r²SCAN+rVV10//rev-vdW-DF2 gives the surface reaction HCOOH_ads → COOH_ads + H_ads on single-crystal Mo(110) (remark: not checked against measurements) a reaction energy with each species adsorbed separately of -0.53 eV.
optB88-vdW//rev-vdW-DF2 gives the surface reaction CH3C(C)C(CH3)CHO_ads → CH3C(C)C(CH3)CO_ads + H_ads on single-crystal Ru(10-15) (remark: not checked against measurements) a reaction energy with each species adsorbed separately of -0.40 eV.
r²SCAN+rVV10 predicts that the reaction [C4H7O2]* + HfCp(NMe2)3 → NMe2* + [C4H7O2]Hf(C5H5)(NMe2)2 (HfCp(NMe2)3 = (cyclopentadienyl)tris(dimethylamido)hafnium) at a full inhibitor layer of butanoic acid (bound by nPrCOOH + OH* → C4H7O2* + H2O; 3.4 per nm²), less one molecule per cell, on amorphous SiO2 with 4.1 OH per 100 Å² of surface (surface cell area 1.45 nm²) (remark: not checked against measurements; one patch of a glass that a learned potential made; the separated products may be too high; the slab has a lower form) has an overall energy change of reaction from isolated reactants to isolated products of -0.49 eV.